SevenNet-0 (machine-learned potential) gives GeO4Ti (C2/m) an atomic volume of 11 Å3/atom.
HSE06 predicts that In2B3As4Sb (Cm) has an atomic volume of 19 Å3/atom.
N12 gives LiCdIrH6 (lithium cadmium iridium hydride) (F-43m) a conduction-band effective mass of 0.56 m_0.
HSE06 predicts that intermetallic AgPt (P4/nmm) (SL with (m, n) = (2, 2)) has an atomic volume of 16 Å3/atom.